Computed values

Within rigid-ion Morse (force field), GeTi2SnO8 (R3m) (remark: doubtful: the cell and its end members may not have kept one structure) is found to have a mixing energy relative to GeTi3O8 and GeSn3O8 in the R3m structure of 10.34 meV per atom.